crystal, space group, method, result
NbMnGe, Pnma, r²SCAN, site moments (Nb) -0.33 μB; site moments (Mn) 2.79 μB; site moments (Ge) -0.05 μB
C10H13CuN3O7, P-1, r2SCAN+rVV10, site moments (Cu) 0.68 μB